Computed values

| formula | symmetry | system | functional | remark | result | observed |
|---|---|---|---|---|---|---|
| Re2SSeTe2 | P-1, triclinic | two-dimensional crystal, 1 layer | HSE06+BSE | - | Eb^exc of the direct-exciton ground state 0.566 eV; first bright exciton energy EX 1.290 eV | - |
| YCu3P2(11-20) slab | P-3m1, trigonal | 3.9 Å film | HSE06+BSE | - | Eb^exc of the direct-exciton ground state 0.465 eV; first bright exciton energy EX 0.945 eV | - |
| SiGe3O8 | P-4, tetragonal | - | HSE06+BSE | - | Eb^exc of the direct-exciton ground state 1.413 eV; first bright exciton energy EX 4.828 eV; R at 589 nm 6.279 %; index of refraction at 589 nm 1.669 | - |
| WMo2S6 | Cm, monoclinic | two-dimensional crystal, 1 layer | G0W0+BSE | - | Eb^exc of the direct-exciton ground state 0.509 eV; first bright exciton energy EX 2.084 eV | - |
| InBr3 (indium(III) bromide) | C2/m, monoclinic | two-dimensional crystal, 1 layer | G0W0+BSE | - | Eb^exc of the direct-exciton ground state 1.781 eV; first bright exciton energy EX 3.829 eV | - |
| CdI2 | P-3m1 | sheet, 1 layer | HSE06+BSE | - | Eb^exc of the direct-exciton ground state 1.141 eV; first bright exciton energy EX 2.957 eV | - |
| SrPtH4 | Immm | (001) surface, 7.0 Å film | HSE06+BSE | - | Eb^exc of the direct-exciton ground state 0.982 eV; first bright exciton energy EX 2.080 eV | - |
| MgI2 (magnesium iodide) | R-3m, rhombohedral | two-dimensional crystal, 2 layers | HSE06+BSE | doubtful: differences from other cells or methods may come from unequal k-meshes, smearings or other settings | Eb^exc of the direct-exciton ground state 0.806 eV; first bright exciton energy EX 4.155 eV | - |
| HfSnPtSe6 | R3, rhombohedral | two-dimensional crystal, 1 layer | HSE06+BSE | - | Eb^exc of the direct-exciton ground state 0.624 eV; first bright exciton energy EX 1.322 eV | - |
| AgGaP2S6 | C2, monoclinic | - | HSE06+BSE | - | Eb^exc of the direct-exciton ground state 0.295 eV | - |
| In3GaTe2Se2 | Pm | sheet, 1 layer | HSE06+BSE | - | Eb^exc of the direct-exciton ground state 0.496 eV; first bright exciton energy EX 1.483 eV | - |
| PbI2 | P3m1 | sheet, 2 layers | HSE06+BSE | - | Eb^exc of the direct-exciton ground state 0.469 eV | - |
| KTl2F7 | Cmmm, orthorhombic | - | HSE06+BSE | - | Eb^exc of the direct-exciton ground state 0.963 eV; first bright exciton energy EX 2.977 eV; refractive index n at 589 nm with electron-hole interaction 1.748 | - |
| NaPbIrH6(110) slab | F-43m, cubic | 5.2 Å film | HSE06+BSE | - | Eb^exc of the direct-exciton ground state 1.219 eV; first bright exciton energy EX 2.095 eV | - |
| AgBC4N4 | P-43m | - | G0W0+BSE | - | Eb^exc of the direct-exciton ground state 1.847 eV; first bright exciton energy EX 5.922 eV; strong-absorption onset (α = 10 μm⁻¹) 5.755 eV; R at 589 nm 4.955 %; index of refraction at 589 nm 1.573 | - |
| Pd2Se3 | Cmcm | sheet, 1 layer | G0W0+BSE | - | Eb^exc of the direct-exciton ground state 0.539 eV | - |
| CsBrClF | P6_3mc, hexagonal | - | HSE06+BSE | - | Eb^exc of the direct-exciton ground state 3.326 eV | - |
| CuTeSeCl | P2_1/c, monoclinic | two-dimensional crystal, 1 layer | HSE06+BSE | - | Eb^exc of the direct-exciton ground state 1.060 eV; first bright exciton energy EX 1.429 eV | - |
| K2CdCl4 | C2/m | (100) surface, 5.7 Å film | HSE06+BSE | - | Eb^exc of the direct-exciton ground state 2.064 eV; first bright exciton energy EX 3.420 eV | - |
| scheelite SrWO4 | I41/a | - | G0W0+BSE | - | Eb^exc of the direct-exciton ground state 1.808 eV; first bright exciton energy EX 5.657 eV; refractive index n at 589 nm with electron-hole interaction 1.873 | refractive index = 1.9157 (scheelite, single crystal, at 435.8 nm, along c, minimum deviation prism) |
| La2VAsO8 | I-4m2, tetragonal | - | HSE06+BSE | doubtful | Eb^exc of the direct-exciton ground state 1.647 eV; first bright exciton energy EX 4.019 eV | - |
| CBiO3 | R-3m, rhombohedral | two-dimensional crystal, 1 layer | HSE06+BSE | - | Eb^exc of the direct-exciton ground state 1.143 eV; first bright exciton energy EX 2.238 eV | - |
| KNa3H4S4 | P1, triclinic | - | G0W0+BSE | - | Eb^exc of the direct-exciton ground state 1.129 eV; R at 589 nm 6.485 %; index of refraction at 589 nm 1.683 | - |
| Ca2CdO3(001) slab | Immm, orthorhombic | 5.0 Å film | HSE06+BSE | - | Eb^exc of the direct-exciton ground state 1.160 eV | - |